SrNd₂Ga₂O₇ in P1 was studied in r2SCAN, where its B0 equals 160 GPa.
Within r2SCAN, LuCuO2 in R-3m is found to have a B0 of 136 GPa.
RbBiSiO₅ in Pna2₁ was studied in r2SCAN, where its B0 equals 78 GPa.
Mn₅Ga₂N in Cmmm was studied in r2SCAN, where its B0 equals 99 GPa.
Zn3AsTe2 in Cmc21 was studied in r²SCAN+rVV10, where its B0 equals 56 GPa.
BaLa₅Sb₂Te₄ in P4/mmm was studied in r²SCAN+rVV10, where its B0 equals 54 GPa.
Within r2SCAN, Mn₂Co₄AlAs in I4₁/amd is found to have a B0 of 204 GPa.
Within r2SCAN, CsSc₁₆N₁₆ in Cmmm is found to have a B0 of 81 GPa.
In experiments on MoN (δ, hexagonal), the bulk modulus is 345 GPa. Within r2SCAN, delta1-molybdenum mononitride is found to have a B0 of 371 GPa.
NaPd₃AsP₅ in P2₁/c was studied in PBEsol, where its B0 equals 100 GPa.
Within r²SCAN+rVV10, ZnInAsTe in Pmn21 is found to have a B0 of 55 GPa.
RbGdSi(CN₂)₄ in I4̄ was studied in r²SCAN+rVV10, where its B0 equals 27 GPa.